Calculations on BiScSe3 (P21/m, No. 11) with r2SCAN+rVV10 yield a mass-specific isochoric heat capacity at 298 K of 0.244 kJ/(kg K).
Calculations on mobile holes (h⁺) in WSe2 (P63mc, No. 186) with HSE06+SOC yield a thermoelectric power (TEP) at 600 K with doping of 1e+18 per cubic centimetre of 619 μV K⁻¹, a thermoelectric power (TEP) at 600 K with doping of 1e+19 per cubic centimetre of 421 μV K⁻¹, a thermoelectric power (TEP) at 600 K with doping of 1e+20 per cubic centimetre of 231 μV K⁻¹ and a thermoelectric power (TEP) at 600 K with doping of 1e+21 per cubic centimetre of 66 μV K⁻¹.
With DFT-r2SCAN, we obtain for Y2O(CN2)2 (C2/c, No. 15) (at 600 K) a cubic-to-harmonic force ratio in percent at classical thermal displacements of 21, a 100 × τ_4ph⁻¹/τ_total⁻¹ for heat-carrying modes of 12 and a coherences' conductivity κ_C as a percentage of total lattice thermal conductivity of 22.
With DFT-r2SCAN, we obtain for Zn3WN4 (I-42m, No. 121) (at 600 K) an ω at 50% κ_ph accumulation (100 nm grains) of 96 cm⁻¹ and an ω at 90% κ_ph accumulation (100 nm grains) of 167 cm⁻¹.
With DFT-r2SCAN, we obtain for 1T-HfS2 a Frohlich mass (hole) of 1.2 m0 and a Fröhlich effective mass for electrons of 0.82 m0.
Calculations on holes in Cd4ZnO5 (I4) with r2SCAN+SOC (remark: The undoped crystal's own electrons and holes change the coefficient by 10 μV/K or more up to 10¹⁹ per cm³ at 300 K, up to 10²⁰ at 600 K and up to 10²⁰ at 900 K, and the second set's often at heavier doping and lower temperature too. Those values, of which some even have their sign reversed, hang on the gap, and on giving electrons and holes the same relaxation time. r2SCAN usually makes a gap too narrow. HSE06 gives these bands a gap of 1.05 eV) yield a thermoelectric power (TEP) at room temperature with doping of 1e+18 per cubic centimetre of 210 μV K⁻¹, a thermoelectric power (TEP) at room temperature with doping of 1e+19 per cubic centimetre of 504 μV K⁻¹, a thermoelectric power (TEP) at room temperature with doping of 1e+20 per cubic centimetre of 323 μV K⁻¹ and a thermoelectric power (TEP) at room temperature with doping of 1e+21 per cubic centimetre of 167 μV K⁻¹.
With DFT-r2SCAN, we obtain for MgSnN2 (I-42d, No. 122) a maximum phonon wavenumber of 707 cm⁻¹, a highest zone-center longitudinal optical phonon frequency of 707 cm⁻¹, a mean vibrational frequency of 392 cm⁻¹, a T_D derived from the average phonon frequency of 752 K, a widest phononic band gap of 100 cm⁻¹ and a zero-point energy of 72.9 meV atom⁻¹.
With r2SCAN+SOC, we obtain for full-Heusler Ru2TiSn (remark: The undoped crystal's own electrons and holes change the coefficient by 10 μV/K or more up to 10¹⁹ per cm³ at 300 K, up to 10¹⁹ at 600 K and up to 10²⁰ at 900 K, and the second set's often at heavier doping and lower temperature too. Those values hang on the gap, and on giving electrons and holes the same relaxation time. HSE06 gives these bands a gap of 0.66 eV) a Seebeck coefficient S (undoped, DOS scattering, 300 K) of 246 μV K⁻¹, a Seebeck coefficient S (undoped, DOS scattering, 600 K) of 143 μV K⁻¹ and a Seebeck coefficient S (undoped, DOS scattering, 900 K) of 109 μV K⁻¹.